Simulation summary

thermal ALD of Mo on Mo(321) using MoCl4 and Si2H6, doses: 10 Pa for 2 s then 100 Pa for 10 s, with 5 s purges by a mean-field microkinetic model on RPBE//rev-vdW-DF2 (worse than guessing on published processes) (remark: this model missed its lab check; every site acts as a step edge in the model; some by-products' volatility is assumed) → T_low of the atomic layer deposition window, scanned from 50 to 400 °C 275 °C, maximum ALD window temperature in a 50–400 °C scan 400 °C
thermal ALD cycle [RhCl(CO)2]2/purge/O2/purge/H2/purge for Rh growth on Rh(211), doses: 10 Pa for 2 s then 100 Pa for 10 s then 100 Pa for 10 s, with 5 s purges by a mean-field microkinetic model on r2SCAN+rVV10//rev-vdW-DF2 (worse than guessing on published processes) (remark: this model missed its lab check; every site acts as a step edge in the model; the model has no sink for the precursor's carbon, so any that stays limits growth; the slab's lower magnetic state isn't used) → T_low of the atomic layer deposition window, scanned from 50 to 400 °C 50 °C
thermal ALD of Ir on Ir(111) from Ir(CH2CHCH2)3, then O2, then NH3, doses: 10 Pa for 2 s then 100 Pa for 10 s then 100 Pa for 10 s, with 5 s purges by a mean-field microkinetic model on optB88-vdW//rev-vdW-DF2 (worse than guessing on published processes) (remark: this model missed its lab check; the precursor already loosens a ligand as it lands; the model has no sink for the precursor's carbon, so any that stays limits growth) → T_low of the atomic layer deposition window, scanned from 50 to 400 °C 175 °C
thermal atomic layer deposition of Ru on Ru(0001) from Ru(dmbd)(CO)3 and O3, with the metal precursor dosed first, doses: 10 Pa for 2 s then 100 Pa for 10 s, with 5 s purges, dmbd: 2,3-dimethylbutadiene by a mean-field microkinetic model on rev-vdW-DF2 (worse than guessing on published processes) (remark: this model missed its lab check; the model has no sink for the precursor's carbon, so any that stays limits growth; rests on which adsorbates are assumed to crowd each other; the precursor may go on decomposing, so the real window may end far lower; the film may be impure; the window has gaps) → T_low of the atomic layer deposition window, scanned from 50 to 400 °C 175 °C